With GGA-PBEsol, we obtain for randomly placed Si vacancies in MoSi2 in I4/mmm (5.8 per 100 lattice sites, or 9% of the Si sites) a closest Mo···Mo contact of 2.66 Å, a closest Mo···Si contact of 2.44 Å and a closest Si···Si contact of 2.49 Å.
Calculations on randomly distributed substitutional Mo on Al sites in AlRu in Pm-3m (defect-to-lattice-site ratio 6.1:100, corresponding to 12% of the aluminum positions) with GGA-PBEsol yield a closest Mo···Mo contact of 3.06 Å, a closest Mo···Al contact of 2.90 Å, a closest Mo···Ru contact of 2.49 Å, a closest Al···Al contact of 2.91 Å, a closest Al···Ru contact of 2.54 Å and a closest Ru···Ru contact of 2.94 Å.
With GGA-PBEsol, we obtain for randomly distributed substitutional Mo on Al sites in Al₅Mo in R-3c (defect-to-lattice-site ratio 6.2:100, corresponding to 8% of the aluminum positions) a closest Mo···Mo contact of 2.56 Å, a closest Mo···Al contact of 2.58 Å and a closest Al···Al contact of 2.59 Å.
Calculations on randomly distributed substitutional Mo on Ta sites in NTa₂ in P-3m1 (defect-to-lattice-site ratio 3.0:100, corresponding to 5% of the tantalum positions) with GGA-PBEsol yield a closest Mo···Mo contact of 2.90 Å, a closest Mo···N contact of 2.14 Å, a closest Mo···Ta contact of 2.89 Å, a closest N···N contact of 2.98 Å, a closest N···Ta contact of 2.11 Å and a closest Ta···Ta contact of 2.90 Å.
Calculations on randomly distributed substitutional Mo on Al sites in Al₈Mo₃ in C2/m (defect-to-lattice-site ratio 6.1:100, corresponding to 8% of the aluminum positions) with GGA-PBEsol yield a closest Mo···Mo contact of 2.46 Å, a closest Mo···Al contact of 2.52 Å and a closest Al···Al contact of 2.61 Å.